DFT results

An O atom (bonded to 3 In; 3.88 Å from the defect) at interstitial H (charge +1; as a hydroxyl; nearest metals In at 2.6 Å, In at 2.6 Å, Zn at 3.7 Å, Zn at 3.7 Å and Zn at 3.8 Å) in low-density amorphous structure of InGaZnO4 at 4.75 grams per cubic centimetre was studied in DFT (r2SCAN) (remark: such values missed their lab check; a learned potential made the glass), where its C_Q (e²qQ/h) of ¹⁷O equals 5.80 MHz and its asymmetry parameter η of the electric field gradient tensor equals 0.48.